| Crystal | Symmetry | Theory | Result |
|---|---|---|---|
| monoclinic Na₂BiIO₆ | P2₁/c | r2SCAN | NN I–O separation 1.89 angstrom; NN Bi–O separation 2.30 angstrom; NN Na–O separation 2.34 angstrom |
| Mn2FeIr9 | P4/mmm | r2SCAN | D(E_F) 0.84 per eV per atom |
| MgTi4Se8 | C2/m | r2SCAN | Ti 3d contribution to N(E_F) in states per eV per Ti atom 1.39; Se 4p contribution to N(E_F) in states per eV per Se atom 0.093 |
| orthorhombic V₂Ni₃Rh₃ | Pmmm | r2SCAN | n(V 3d) per atom summed over filled states 3.8; V 3d-band center vs. E_F (occupied states) -2.75 eV; n(Ni 3d) per atom summed over filled states 8.8; Ni 3d-band center vs. E_F (occupied states) -2.25 eV; n(Rh 4d) per atom summed over filled states 8.3; Rh 4d-band center vs. E_F (occupied states) -3.47 eV |
| Cu3Ag | P4/nmm | r2SCAN | reflectance at 450 nm 59 %; reflectance at 550 nm 67 %; reflectance at 633 nm 77 %; reflectance at 650 nm 80 % |
| orthorhombic FeInGaO₄ | Imma | r²SCAN+U | calculated bandgap 0.8 eV |
| Dy3BiO7 | Cmcm | r2SCAN | electron effective mass m* 0.67 m_e |
| monoclinic FeAsO₄ | - | r²SCAN+U | n(O 2p) per atom summed over filled states 5.1; DOS-weighted average of E − E_VBM over occupied O 2p states -2.48 eV |
| orthorhombic BaAg₂GaAl | Imm2 | r2SCAN | n(Ba 5p) per atom summed over filled states 6.0; Ba 5p-band center vs. E_F (occupied states) -13.64 eV; n(Ag 4d) per atom summed over filled states 9.8; Ag 4d-band center vs. E_F (occupied states) -5.02 eV; n(Ga 4s) per atom summed over filled states 1.3; Ga 4s-band center vs. E_F (occupied states) -6.32 eV |
| Au2GaSb | R3m | r2SCAN | unscreened intraband plasma energy 7.13 eV; minimum unscreened plasma energy over polarizations 6.77 eV; first (lowest) plasmon energy 10.66 eV; plasmonic quality factor −ε_1/ε_2 at 633 nm 0.94; α_s (opaque sample) 24 %; T_lum (film thickness 10 nm) 16 % |
| monoclinic Rb₃Bi₂USe₆ | C2/m | HSE06 | calculated bandgap 1.2 eV |
| Nb7Ni6 | R-3m | r2SCAN | average volume per atom 14 Å³ per atom |
| monoclinic Sr₃ZnAl₃ | C2/m | r2SCAN | electric field gradient V_zz at Zn -3.79 ×10²¹ V/m²; η of the EFG at Zn 0.58; magnitude of the Zn quadrupole coupling constant 11.2 MHz; highest-frequency Zn NQR line 3.17 MHz |
| triclinic C₁₇H₁₀F₄N₂ | P1̄ | r²SCAN+rVV10 | n-type DOS effective mass 6.9 m_e; effective density of states in the conduction band at room temperature 4.6e+20 cm^-3; ΔE to next CB 0.05 eV; hole eff. mass 17 m_e; m_dh* 11 m_e; valence-band effective DOS at room temperature 8.6e+20 cm^-3 |
| cubic Na₈HfSb₄ | Fd3̄m | r²SCAN+rVV10 | n-type DOS effective mass 1.9 m_e; effective density of states in the conduction band at room temperature 6.7e+19 cm^-3; ΔE to next CB 0.00 eV; hole eff. mass 1.1 m_e; m_dh* 2.2 m_e; valence-band effective DOS at room temperature 8.2e+19 cm^-3 |
| tetragonal Hf₃TiRh₂ | P4mm | r2SCAN | reflectance at 450 nm 50 %; reflectance at 550 nm 60 %; reflectance at 633 nm 56 %; reflectance at 650 nm 56 % |
| rhombohedral Sc₆UO₁₂ | R3̄ | r2SCAN | energy above the convex hull 7 meV atom⁻¹; cohesive energy 7.09 eV atom⁻¹; D_calc 5.14 g/cm^3; spin-orbit-corrected formation energy per atom -3.754 eV atom⁻¹ |
| tetragonal TiV₅W₄ | P4/mmm | r2SCAN | unscreened intraband plasma energy 5.57 eV; minimum unscreened plasma energy over polarizations 3.87 eV; first (lowest) plasmon energy 16.28 eV; α_s (opaque sample) 36 %; T_lum (film thickness 10 nm) 19 %; spectral extent of optical hyperbolicity 0.00 eV |
| orthorhombic Ba₄FeGa₂S₆F₄ | Pnma | r2SCAN | μ_0M_s 0.13 T |
| cubic NbMnRuGe | F4̄3m | r2SCAN | G 111 GPa; Young's modulus 290 GPa; ν 0.30; D_calc 9.68 g/cm^3; hydrostatic bulk modulus 247 GPa; A^U 0.01 |
| Ca5Ag5Zn2 | C2/m | r2SCAN | n(Ag 4d) per atom summed over filled states 9.9; Ag 4d-band center vs. E_F (occupied states) -5.10 eV; n(Zn 3d) per atom summed over filled states 10; Zn 3d-band center vs. E_F (occupied states) -7.64 eV |
| tetragonal Rb₂Cu(O₂)Cl₄ | I4/mmm | r²SCAN+rVV10 | electron effective mass m* 2.90 m_e |
| HfNiGa | P-62m | r2SCAN | average atomic basin volume of hafnium from Bader analysis 13.7 Å3; average atomic basin volume of nickel from Bader analysis 16.0 Å3; average atomic basin volume of gallium from Bader analysis 15.8 Å3 |
| Pd2InSi | Pmmn | r2SCAN | E_form -0.5 eV atom⁻¹ |